layer of adsorbed (CH<sub>3</sub>)<sub>3</sub>CN on silicon-terminated Mo<sub>3</sub>Si (110), lateral cell area: 1.35 nm²; RPBE//rev-vdW-DF2 (remark: not checked against measurements; the surface itself rearranges; a forced packing, past saturation; may be far too high, as forms that rebuild the surface were set aside); adlayer formation energy per adsorbate at 5.9 nm⁻², from CH<sub>4</sub>(g), NH<sub>3</sub>(g) and H<sub>2</sub>(g): 6.85 eV
H<sub>2</sub>O + SiH<sub>2</sub>Cl(SiH<sub>3</sub>) → HCl + SiH<sub>2</sub>(OH)(SiH<sub>3</sub>) (in water), purely implicit solvation in pure water, undissociated molecules at 1 M; r2SCAN-D4/SMD//B3LYP-D4 (remark: checked against only a few measurements); ΔG<sub>rxn</sub> at 25 °C: 11.0 kJ mol⁻¹
the gas-phase ion-pair formation e⁻ + LuBr → Lu⁺ + Br⁻ + e⁻; PBE0-D3(BJ)//ωB97X-D3(BJ) (remark: not checked against measurements); thermochemical threshold E<sub>th</sub>(0 K): 7.12 eV
TiO<sub>2</sub> in the rutile structure with W on 1 of the Ti sites and N on 2 of the O sites in 8 formula units, lowest-energy configuration found, relaxed to zero stress, space group Cm; HSE06 on r2SCAN+rVV10 geometries (remark: not checked against measurements); theoretical band-gap energy: 3.12 eV
an SnS-type monolayer of SnTe, at +4% strain along the zigzag axis with the other axis held, uniform polarization reversal at fixed lattice; r2SCAN+rVV10 (remark: not checked against measurements; rough); barrier out of a deeper well on the path: 17 meV per 4-atom cell
MoO2I2 adsorbed on Si-terminated Mo5Si3(110); rev-vdW-DF2 (remark: this method missed its lab check on binding energies); harmonic ΔG<sub>ads</sub> at 200 °C, 10 Pa: -1.96 eV; harmonic ΔG<sub>ads</sub> at 300 °C, 10 Pa: -1.66 eV; harmonic ΔG<sub>ads</sub> at 400 °C, 10 Pa: -1.37 eV
disordered RuO<sub>2</sub> layer on Ru(0001), with 3.8 OH per nm² (a model of ruthenium's native oxide), MoCl5 adsorbed on a full inhibitor layer of bis(dimethylamino)dimethylsilane (bound by SiMe2(NMe2)2 + H* → SiC4H12N* + C2H7N; 1.9 per nm²), 10 Pa gas pressure, 1.57 nm² cell; transition-state theory on r2SCAN+rVV10 (remark: not checked against measurements; one patch of a glass that a learned potential made; the adsorbed precursor is ionized, so this holds only at about one per cell; with estimated vibrations); base-10 logarithm of the equilibrium fractional coverage of the intact adsorbate at 400 °C, without reactions: -6.4
interstitial H in amorphous Ga-Zn oxide (Ga:Zn = 5:1), 174-atom sample no. 7; HSE (remark: a learned potential made the glass; not checked against measurements; the RPA puts such levels lower in energy); level depth E<sub>C</sub> − ε(+1/-1) with each charge at its own most stable site (charge -1 limited to the hydride form): -0.33 eV; (+1/-1) charge transition level below the conduction band minimum, between the most stable site of each charge state: -0.09 eV
rupture of the Si–N linkage of Si(NH<sub>2</sub>)F<sub>2</sub>–NH<sub>2</sub> (a molecular model of silicon nitride) on reaction with the F⁻ ion in water, 3 additional explicit water molecules, 1 M etchant, associative mechanism; ωB97M-V/C-PCM//B3LYP-D4 (remark: this method missed its lab check; in ωB97M-V/SMD it lies below a neighboring minimum, so is no barrier from that side); G(TS3, 2 H transfers) − ΣG(isolated reactants) at 25 °C: 22.6 kJ mol⁻¹
beta-Si3N4 (space group P63/m), Si on N's site next to a vacancy of N, on the N site with 3 Si neighbours at a mean 1.73 Å and the N site with 3 Si neighbours at a mean 1.74 Å, net spin 0 μB at charge +2 and 1 μB at charge +1, in a metastable form at charge +1; HISS (remark: this method missed its lab check); transition level ε(2+/+) measured from the VBM: 3.38 eV; transition level ε(2+/+) measured down from the CBM: 3.24 eV
amorphous HfO<sub>2</sub> with 6.7 OH/nm², tetrakis(dimethylamido)hafnium adsorbed on a full inhibitor layer of trimethoxy(propyl)silane (bound by Si(nPr)(OMe)3 + H* → SiC5H13O2* + CH4O; 2.5 per nm²), less one molecule per cell,, 10 Pa gas pressure, 1.19 nm² cell; transition-state theory on ωB97M-V//r2SCAN+rVV10 (remark: not checked against measurements; one patch of a glass that a learned potential made; with estimated vibrations); base-10 logarithm of the equilibrium fractional coverage of the intact adsorbate at 250 °C, without reactions: -6.0
gas-phase reaction Ti(NEt2)(OMe)3 → Ti(NHEt)(OMe)3 + C2H4; transition-state theory on PBE0-D3(BJ) (remark: not checked against measurements); log10 of the first-order rate coefficient at the high-pressure limit, in s⁻¹, at 200 °C: -17.0; log10 of the first-order rate coefficient at the high-pressure limit, in s⁻¹, at 300 °C: -11.7; log10 of the first-order rate coefficient at the high-pressure limit, in s⁻¹, at 400 °C: -7.9
dried non-crystalline SiO<sub>2</sub> with strained, surface-exposed Si and free OH at an areal density of 1.4 nm⁻², surface Si atom (bonded to 4 O, and to S of the adsorbate; 1.5 Å below the adsorbate-free surface's top heavy atom) beside intact adsorbed H2S, adsorption density 0.69 nm⁻²; r2SCAN+rVV10 (remark: one small patch, and a learned potential made the glass; the surface is metastable, as it has a lower form); smallest bonded Si–O distance: 1.68 Å; length of the longest silicon–oxygen bond: 1.73 Å; length of the Si-S bond to the adsorbed species: 2.41 Å
freestanding anatase (I41/amd) TiO<sub>2</sub> (112) slab with 6 cation layers, per face and per 29 Å² cell: 1 O exchanged, each for 2 F; HSE06 on r2SCAN+rVV10 geometries (remark: not checked against measurements; the k-mesh can miss a band edge); mean ionization potential (IP) of the top and bottom surfaces: 9.56 eV; mean electron affinity of the two faces: 5.65 eV; theoretical band-gap energy (counting any surface states): 3.91 eV
the gas-phase reaction NF2Cl → NF2 + Cl; a collision-limit estimate on CCSD(T)//PBE0-D3(BJ) (remark: not checked against measurements); log10 of the upper-bound first-order rate constant (s⁻¹) in the high-pressure limit at 200 °C: 1.0; log10 of the upper-bound first-order rate constant (s⁻¹) in the high-pressure limit at 300 °C: 3.7; log10 of the upper-bound first-order rate constant (s⁻¹) in the high-pressure limit at 400 °C: 5.6
gas-phase dissociative electron attachment e⁻ + AlBr3(PMe3) → AlBr2(PMe3) + Br⁻; r2SCAN-D4//ωB97X-D3(BJ) (remark: not checked against measurements); thermochemical threshold E<sub>th</sub>(0 K): 1.12 eV
the reaction Mo(CH2CHCH2)Cp(CO)2* → Mo(CH2CHCH2)(CO)2* + (Cp)* on Mo(110) precovered with 4.6 H per nm², 1.75 nm² cell; optB88-vdW//rev-vdW-DF2 (remark: the same calculation in rev-vdW-DF2 missed its lab check on clean surfaces' barriers; DFT didn't follow the whole path; the clean surface's value is doubtful); E<sub>TS</sub>(covered) − E<sub>TS</sub>(clean), both relative to the gas phase: 0.57 eV
NH<sub>3</sub> on acac-precovered Ir(111) (3.1 acac/nm²), 1.61 nm² cell, acac: acetylacetonate; rev-vdW-DF2 (remark: the layer rearranges into a higher form than its reference, and a lower one may exist; the layer has a lower arrangement that the search missed; the search may have missed a lower arrangement of the layer); net atoms-in-molecules (AIM) charge of the adsorbate: 0.24 e; ΔΦ<sub>ads</sub>: -0.25 eV; top harmonic vibrational frequency of the adsorbed species: 3441 cm-1
Ga(iPr)3 adsorbed on bare Cu(111), non-dissociative adsorption, θ = 0.67 nm⁻²; rev-vdW-DF2 (remark: the same calculation in r2SCAN+rVV10 missed its lab check; at best metastable, as a reacted form is lower in r2SCAN+rVV10); E<sub>ad</sub> (negative values indicate attraction to the surface): -0.93 eV
bare Pt(111), Ru atom (in C10H9Ru; bonded to 10 C, and to Pt of the surface) of the adsorbed product of the step RuCp2 → C10H9Ru* + H* (RuCp2 dissociates at a C-H bond of a ring), coverage 0.94 per nm²; r2SCAN on r2SCAN+rVV10 geometries (remark: the program warned about the relaxation's electronic state; the product may have lower forms); atoms-in-molecules (AIM) charge on Ru in the ground state: 0.66 e; Ru Bader charge (core-hole state, incl. hole charge): 0.38 e; screening electrons gained by the adsorbate with the core hole (Bader count, which overstates charge transfer): 0.82
a 6-atom Cu cluster on bare hexagonal La2O3(0001), lowest form found, unreacted with the surface; HSE06+D3(BJ)//r2SCAN+rVV10 (remark: the same calculation in r2SCAN+rVV10 missed its lab check); −E<sub>form</sub> per atom of the adsorbed cluster, relative to isolated adatoms (positive = stable): 1.30 eV; binding energy per atom relative to free atoms (positive = bound): 2.41 eV; energy cost of dividing into two surface-bound clusters with 4 and 2 atoms: 1.87 eV
amorphous In-Ga-Zn-O (In:Ga:Zn = 2:1:1), O vacancy (charge +1; the missing O was bonded to 3 In and 1 Zn; nearest metals In at 1.4 Å, In at 2.5 Å, In at 2.6 Å, Zn at 2.6 Å and Zn at 3.6 Å); HSE06 on r2SCAN geometries (remark: not checked against measurements; a learned potential made the glass; it may ionize in a larger cell; this form is never the stable one in HSE06); rms EPR linewidth ΔB<sub>rms</sub> (whole pattern, In, Ga and H hyperfine structure): 440.6 mT; standard deviation of the full EPR spectrum due to In, Ga and H hyperfine splittings excluding the largest-contributing nucleus: 65.2 mT; spin delocalization (participation ratio, fraction of the ~170-atom cell): 0.052
the aqueous cleavage of the Y-O bond of Y(OH)2(H2O)-OY(OH)2(H2O) (a cluster model of Y2O3) by HCl, 3 further explicit waters, etchant at 1 mol/L, its parts already together, a path on which the metal first binds the new group; r2SCAN-D4/SMD//B3LYP-D4 (remark: this method missed its lab check; the metal has fewer neighbors than in many solids, so may react far more easily than its film; the metal may hold too few waters; ωB97M-V's barriers on metals are below measured ones; forms with a further bridge, which can be much lower, were left out); largest free energy barrier at 25 °C measured from the reactants or any preceding minimum: 48.2 kJ mol⁻¹; log10 of the Eyring rate constant per bond (s⁻¹) at 25 °C and 1 M preassociated etchant: 4.3
Al2Ti (space group Cmmm), Al on Ti's site paired with one Ti vacancy, with the a axis shorter than b; r²SCAN (remark: this method missed its lab check on diffusion in compounds; may not be converged with the cell's size; uses lower magnetic states in which it wasn't relaxed); migration energy E<sub>m</sub> (∥ b): 2.53 eV; E<sub>f</sub> + E<sub>m</sub> for diffusion along [010], stoichiometric crystal at 300 °C: 4.97 eV; migration barrier along the b axis relative to the lowest metastable state on the path: 2.44 eV
gas-phase dissociation Cu(hfac)(vtms)⁻ → Cu(vtms)⁻ (as loosely held pieces) + hfac, hfac: hexafluoroacetylacetonato, vtms: vinyltrimethylsilane; ωB97M-V//ωB97X-D3(BJ) (remark: not checked against measurements); dissociation energy at 0 K: 5.54 eV
Y<sub>3</sub>GaC (space group Pm-3m), r2SCAN-relaxed structure; HSE06 + Boltzmann transport with a constant mean free path (remark: not checked against measurements; its Fermi surface is small, so slight doping could change this greatly); transverse orbital magnetoresistance Δρ/ρ at Bλ = 100 T nm (averaged over three axes): 7.8 %; transverse orbital magnetoresistance Δρ/ρ at Bλ = 1000 T nm (averaged over three axes): 250 %; longitudinal orbital MR (three-axis average, field × mean free path = 100 T nm): 1.8 %; longitudinal orbital MR (three-axis average, field × mean free path = 1000 T nm): 13 %
hydroxylated wurtzite ZnO(0001), with 5.6 bridging OH per nm², C atom (in C2H5O3Zn; bonded to 2 H, O and C) of the adsorbed product of the step O-ZnEt* + O3 → O-Zn(CH2CH2-OOOH)* (earlier: ZnEt2 binds at O-H and loses Et as C2H6), coverage 0.92 per nm²; HSE06 ΔSCF on r2SCAN+rVV10 geometries (remark: not checked against measurements; the slab has an unscreened polarization field; the product may have lower forms); core-level C 1s binding-energy shift (relative to C bonded to 3 H and C in gaseous ZnEt2): -0.53 eV
(111) surface of rhodium carrying 1.0 F per nm² on the terrace, etch step *RhF + *F → RhF2(g) (the Rh is an adatom, and takes F from the terrace), A = 0.99 nm² per surface cell; rev-vdW-DF2//r2SCAN+rVV10 (remark: not checked against measurements; its electronic state is in doubt; r2SCAN+rVV10's magnetism here may be an artefact; the open-shell product is less sure); reaction energy including product desorption: 3.08 eV; reaction energy of the product desorption step: 3.32 eV
gas-phase reaction SeH(SiMe3) → SeH + SiMe3; a collision-limit estimate on PBE0-D3(BJ) (remark: not checked against measurements); log10 of the upper-bound first-order rate constant (s⁻¹) in the high-pressure limit at 200 °C: -20.0; log10 of the upper-bound first-order rate constant (s⁻¹) in the high-pressure limit at 300 °C: -13.6; log10 of the upper-bound first-order rate constant (s⁻¹) in the high-pressure limit at 400 °C: -9.0
Sb_2/ML-WSe<sub>2</sub> (ML = monolayer), most stable of the structures adsorbed flat; r2SCAN+rVV10; shortest Sb-Sb distance in the cluster: 2.49 Å; min. distance to a surface selenium atom: 3.71 Å; sum of the Bader charges of the cluster atoms: 0.04 e; cluster net spin magnetic moment from Hirshfeld analysis: 0.0 μ_B; E<sub>adh</sub>, frozen free-cluster reference (positive = bound): 0.34 eV
gas-phase dissociative electron attachment e⁻ + n-C6H14 → CH3CH2CH2CH2CH2⁻ + CH3, parent molecule: hexane; r2SCAN-D4//ωB97X-D3(BJ) (remark: not checked against measurements); thermochemical threshold E<sub>th</sub>(0 K): 3.60 eV
O vacancy in the vicinity of the a-InGaZnO<sub>4</sub>/a-HfO<sub>2</sub> interface, a-InGaZnO<sub>4</sub> side of interface 1, d = 2.4 Å; TASK (remark: one site in one model; a metastable level in HSE06; the glass itself may hold the carrier; includes a wider rearrangement of the stack; the same calculation in HSE06 missed its lab check); trap energy E<sub>T</sub> − E<sub>V</sub> for the +1/0 transition, with respect to the a-InGaZnO<sub>4</sub> valence band: 1.57 eV